When Mg3Cd2O5 (space group I4/mmm) (+1.2% biaxial strain in the (100) plane) is calculated with vdW-DF-cx, the volume is 12 Å3/atom.